First-principles data

Crystal; System; Theory; Remark; Result
S_O defect near the amorphous Al₂O₃/1L MoS₂ interface; d = 6.6 Å from interface 1 into a-Al₂O₃, local coordination 3 × Al; HISS; "one site in one model; a metastable level in HSE06; the same calculation in HSE06 missed its lab check"; (+1/0) charge transition level above the VBM of monolayer MoS₂ 0.00 eV
an O vacancy near the interface of amorphous SiO2 on monolayer MoS2; 7.5 Å into the amorphous SiO2 from interface 1, at a site bonded to 2 Si; TASK; "one site in one model; includes a wider rearrangement of the stack; not converged with the cell's size; the same calculation in HSE06 missed its lab check"; (+2/0) charge transition level above the VBM of monolayer MoS₂ 0.04 eV
interstitial O near the interface of amorphous HfO2 on monolayer MoS2; 0.0 Å into the monolayer MoS2 from interface 2, bonded to 1 Hf + 1 S at charge 0, bonded to 1 Hf + 1 S at charge -2; r²SCAN+rVV10; "one site in one model; includes a wider rearrangement of the stack; not converged with the cell's size; the same calculation in HSE06 missed its lab check"; (0/-2) charge transition level above the VBM of monolayer MoS₂ 1.65 eV